DFT (r2SCAN) gives a neutral Au vacancy in Ta2Co3Au2 (R-3m) (28-atom cell, from the pure elements) (remark: doubtful: the cells may be in different spin or electronic states, so their differences needn't come from the stated change) an E_form of 0.46 eV.

hybrid DFT (HSE06) gives neutral oxygen in an interstitial position in tetragonal HfIrRh2 (P4/mmm, no. 123) (32-atom simulation cell, with respect to the elemental phases) (remark: doubtful: it includes the strain energy of another functional's geometry) an E_form of -0.24 eV.

DFT-LDA predicts that a neutral oxygen vacancy (site 1 of 6) in monoclinic MgZnSn3O8 (Cm, no. 8) (26-atom simulation cell, with respect to the elemental phases) (remark: doubtful: it includes the strain energy of another functional's geometry) has an E_form of 4.19 eV.

MACE-MPA-0 (machine-learned potential) predicts that a neutral boron vacancy in orthorhombic KB2TaO6 (Pmn2_1, no. 31) (40-atom simulation cell, with respect to the elemental phases) has an E_form of 8.19 eV.

r2SCAN+D3(BJ) gives a neutral Se-on-Te antisite (site 1 of 4) in Hf3Zr2Se6Te4 (P3m1) (45-atom cell, from the pure elements) an E_form of -0.87 eV.

HSE06+D3(BJ) predicts that a neutral tellurium vacancy (site 1 of 3) in trigonal Hf2TiSe3Te3 (P3m1, no. 156) (36-atom simulation cell, with respect to the elemental phases) (remark: doubtful: it includes the strain energy of another functional's geometry) has an E_form of 3.74 eV.

SOGGA11 predicts that a neutral palladium vacancy (site 6 of 7) in orthorhombic Pt3Pd13 (Amm2, no. 38) (Pt-rich limit, 32-atom supercell) (remark: doubtful: it includes the strain energy of another functional's geometry) has an E_form of 0.98 eV.

hybrid DFT (HSE06) gives a neutral Pd-on-Nb antisite in Nb4Pd5 (I4/mmm) (27-atom cell, Pd-rich) (remark: doubtful: it includes the strain energy of another functional's geometry) an E_form of -0.98 eV.

vdW-DF-C09 predicts that a neutral iridium vacancy in tetragonal Ba2Ir2SnSi (P4mm, no. 99) (24-atom simulation cell, with respect to the elemental phases) (remark: doubtful: it includes the strain energy of another functional's geometry) has an E_form of 1.05 eV.

DFT (r2SCAN) predicts that a neutral gallium antisite on the phosphorus site (site 7 of 7) in triclinic Ga6Al2P7Sb (P1, no. 1) (32-atom simulation cell, with respect to the elemental phases) has an E_form of 2.66 eV.

DFT (r2SCAN) predicts that a neutral silicon vacancy in tetragonal V5RhSi2 (P-4m2, no. 115) (32-atom simulation cell, with respect to the elemental phases) has an E_form of 4.32 eV.

DFT (r2SCAN) gives a neutral gallium vacancy in monoclinic BiGaO3 (P2_1/c, no. 14) (40-atom simulation cell, with respect to the elemental phases) an E_form of 7.58 eV.

MACE-MPA-0 (machine-learned potential) predicts that a neutral aluminum antisite on the magnesium site (14-fold site) in monoclinic CaMg8Al4 (C2/m, no. 12) (26-atom simulation cell, with respect to the elemental phases) has an E_form of 0.12 eV.

r2SCAN+D4 predicts that a neutral Sr vacancy in SrAu4Sb (F-43m) (24-atom cell, from the pure elements) (remark: doubtful: it includes the strain energy of another functional's geometry) has an E_form of 3.50 eV.

MACE-MPA-0 (machine-learned potential) gives a neutral Ga vacancy in NbRhCoGa (I-4m2) (32-atom cell, from the pure elements) an E_form of 2.33 eV.

DFT (r2SCAN) gives a neutral tin antisite on the germanium site (site 1 of 3) in tetragonal Si6Ge5Sn (P-4m2, no. 115) (24-atom simulation cell, with respect to the elemental phases) an E_form of 0.48 eV.

DFT (PBEsol) predicts that a neutral niobium vacancy (site 2 of 5) in tetragonal Nb14MoRh (P4/mmm, no. 123) (32-atom simulation cell, with respect to the elemental phases) has an E_form of 2.61 eV.

r2SCAN+rVV10 predicts that a neutral indium vacancy in tetragonal Ni5InP (P4/mmm, no. 123) (28-atom simulation cell, with respect to the elemental phases) has an E_form of 3.36 eV.

hybrid DFT (HSE06) gives a neutral Se interstitial in Sr3SeF3 (R-3) (28-atom cell, from the pure elements) an E_form of -4.86 eV.

DFT (r2SCAN) gives a neutral strontium antisite on the magnesium site in cubic Sr6Mg2N (Fm-3m, no. 225) (36-atom simulation cell, with respect to the elemental phases) an E_form of 0.78 eV.

r2SCAN+SOC gives a neutral yttrium antisite on the gallium site in rhombohedral Y2Ga3Al3 (R-3m, no. 166) (32-atom simulation cell, with respect to the elemental phases) (remark: doubtful: it includes the strain energy of another functional's geometry) an E_form of -0.02 eV.

hybrid DFT (HSE06) gives a neutral manganese antisite on the iridium site (13-fold site) in orthorhombic Ti5MnIr6 (Immm, no. 71) (24-atom simulation cell, with respect to the elemental phases) (remark: doubtful: it includes the strain energy of another functional's geometry) an E_form of 3.27 eV.

PET-OMat-S (machine-learned potential) predicts that a neutral platinum vacancy (site 3 of 5) in tetragonal Y3Pt12Ga (P4/mmm, no. 123) (32-atom simulation cell, with respect to the elemental phases) has an E_form of 1.67 eV.

DFT (r2SCAN) gives a neutral scandium vacancy in orthorhombic ScTeS (Cmcm, no. 63) (36-atom simulation cell, with respect to the elemental phases) (remark: doubtful) an E_form of 4.15 eV.

PET-OMAD-S (machine-learned potential) predicts that a neutral titanium vacancy (site 1 of 2) in trigonal Ta3NbTi2C6 (P3m1, no. 156) (48-atom simulation cell, with respect to the elemental phases) has an E_form of 6.93 eV.

DFT (r2SCAN) gives a neutral hafnium vacancy in monoclinic HfZrAs2S2 (C2, no. 5) (30-atom simulation cell, with respect to the elemental phases) an E_form of 6.19 eV.

DFT (PBEsol) predicts that a neutral carbon vacancy (next to 5 Hf and 1 Nb) in orthorhombic Hf3NbC4 (Cmmm, no. 65) (32-atom simulation cell, with respect to the elemental phases) has an E_form of 1.20 eV.

MACE-MPA-0 (machine-learned potential) predicts that a neutral hafnium vacancy (site 1 of 2) in monoclinic Hf4Nb2C3N3 (P2/m, no. 10) (24-atom simulation cell, with respect to the elemental phases) has an E_form of 4.87 eV.

DFT (PBEsol) predicts that a neutral gold vacancy (site 2 of 3) in tetragonal Zr4Au3In (P4/mmm, no. 123) (32-atom simulation cell, with respect to the elemental phases) has an E_form of 2.77 eV.

hybrid DFT (HSE06) predicts that a neutral silicon vacancy in tetragonal SrMo2Si2C (P4/mmm, no. 123) (24-atom simulation cell, with respect to the elemental phases) (remark: doubtful: it includes the strain energy of another functional's geometry) has an E_form of 2.10 eV.

vdW-DF-cx predicts that a neutral sulfur vacancy (site 2 of 7) in monoclinic W3VS7Se (Pm, no. 6) (24-atom simulation cell, with respect to the elemental phases) (remark: doubtful: it includes the strain energy of another functional's geometry) has an E_form of 3.93 eV.

PET-OMat-S (machine-learned potential) gives a neutral cobalt antisite on the indium site (7-fold site) in cubic Co3In7 (Im-3m, no. 229) (In-rich limit, 40-atom supercell) an E_form of 0.98 eV.